Calculated properties

Within VASP (PBEsol, Makov-Payne), three-coordinate oxygen vacancy neighboring tin in the polar HfO₂ polymorph at a relative chemical potential Δμ(O) of −3 eV is found to have a trap depth of the first electron of 2.67 eV, an optical detrapping energy of the first captured electron of 3.86 eV and a binding energy Eb of 0.162 eV.